Within r2SCAN+rVV10, a 2-atom Al cluster on monolayer MoTe2 (lowest form found, unreacted with the surface) (remark: this method missed its lab check) is found to have a binding energy per atom against isolated adatoms (positive if bound) of 0.17 eV, an energy to detach one atom as an isolated adatom of 0.34 eV, an energy per atom relative to the bulk metal of 2.13 eV and a binding energy per atom against free atoms (positive if bound) of 1.61 eV.

Magnesium at the germanium position in α-quartz GeO₂ (q = +1, S = 3/2, approximately C2 symmetry) was studied in DD-PBE0 on HSE06 geometries (remark: a lower, rearranged state exists; the ground state is unsure), where its net spin on all the Ge atoms equals -0.04 electrons, its net spin on all the Mg atoms equals -0.01 electrons and its net spin on all the O atoms equals 3.06 electrons.

the reaction MoOCl4* → MoOCl3* + Cl* on Mo(321) precovered with 5.4 Al per nm² (1.11 nm² cell) was studied in rev-vdW-DF2 (remark: this method missed its lab check on clean surfaces' barriers; an adsorbed state may be short-lived; it may split as it lands), where its activation barrier from the adsorbed reactant equals 0.01 eV.

The phosphorus-carbon pair (P(In)–C(P)) in cubic InP (No. 216) (charge -1, C3v symmetry, local vibrational mode: the 2nd highest of 6, 2-fold degenerate) was studied in HSE06 at r2SCAN's lattice, where its harmonic wavenumber (64-site cell, one k-point) equals 412 cm-1.

The vacancy-scandium pair (V(C)–Sc(Si)) in 4H-SiC (hexagonal C site plus cubic (k) Si site, M(q = -1) = 0 μ_B, M(q = -2) = 1 μ_B) was studied in HISS + one-dimensional multiphonon theory with HSE06 coupling (remark: the spin is unsure; a lower electronic state was found; such values missed their lab check badly, and real capture can be far faster), where its direct multiphonon capture cross-section at 300 K (electron capture at charge -1) equals 4e-18 cm².

*N₂H₄ + *F → *NH₂NH + *HF on Pt(111) was studied in optB88-vdW//rev-vdW-DF2 (remark: not checked against measurements), where its reaction energy (each species adsorbed separately) equals -0.42 eV.

The titanium-magnesium pair (Ti(In)–Mg(In)) in bixbyite In₂O₃ (No. 206) (lowest-energy structure taken separately for each charge) was studied in r2SCAN meta-GGA (remark: not checked against measurements), where its relaxation volume (charge 0) equals -12.5 Å³, its slope of the formation energy with tensile biaxial strain in the (001) plane (charge 0, minimum over orientations) equals 125 meV/%, its slope of the formation energy with tensile biaxial strain in the (001) plane (charge 0, maximum over orientations) equals 143 meV/%, its slope of the formation energy with tensile strain under uniaxial stress along [110] (charge 0, minimum over orientations) equals 39 meV/% and its slope of the formation energy with tensile strain under uniaxial stress along [110] (charge 0, maximum over orientations) equals 55 meV/%.

the reaction Ir(MeCp)(chd)* → Ir(cyclo[C(CH2)CHCHCHCH])(chd)* + H* on Ir(211) (chd: 1,3-cyclohexadiene) was studied in harmonic transition-state theory on optB88-vdW//rev-vdW-DF2 (remark: the same calculation in rev-vdW-DF2 missed its lab check on barriers; an adsorbate's ring lies on the surface, and has nearly left its metal), where its log10 of the forward rate constant in s⁻¹ (200 °C) equals -1.9, its log10 of the forward rate constant in s⁻¹ (300 °C) equals 0.8 and its log10 of the forward rate constant in s⁻¹ (400 °C) equals 2.6.

Within r2SCAN meta-GGA, the sulfur-carbon pair (S(O)–C(O)) in monoclinic HfO₂ (charge +2, on the O site with 3 Hf at 2.04 to 2.14 Å, atom: S with 1 C at 1.84 Å and 6 Hf at 2.41 to 3.35 Å, part of the defect) is found to have a Bader charge of S (ground state) of -0.77 e.

the aqueous conversion of [Zr(C9H6NO)(OH)(H2O)4]²⁺ (distorted pentagonal bipyramidal, singlet, ligand bound by 1 phenolic O and 1 ring N) to [Zr(C9H7NO)(OH)2(H2O)4]²⁺ (pentagonal bipyramidal, singlet, ligand bound by 1 phenolic O, protonated at ring N) (balanced by liquid water; ligand, in any protonation state: 8-hydroxyquinolinate) was studied in PBE0-D3(BJ)/SMD//B3LYP-D4 with no outer waters (remark: not checked against measurements), where its standard Gibbs energy change at 25 °C equals 8.7 kJ/mol.

Within HSE06 hybrid DFT, nitrogen at the oxygen position in WO₃ (No. 14) (4e Wyckoff site, 2 W neighbours, mean distance 1.97 Å) (remark: a charge may not be stable; the carriers may be the host's own; not checked against measurements) is found to have a highest stable charge of 7 e.

Ge–N bond cleavage in GeF₃-NHGe(OH)₃ (a cluster model of the oxidized germanium nitride surface) by F⁻ in aqueous solution (associative alternative to the lowest reaction path identified, at 1 M etchant with 3 more explicit waters) was studied in r2SCAN-D4/SMD//B3LYP-D4 (remark: this method missed its lab check), where its Gibbs energy barrier at 25 °C (largest rise from the reactants or any minimum reached first) equals 49.8 kJ/mol.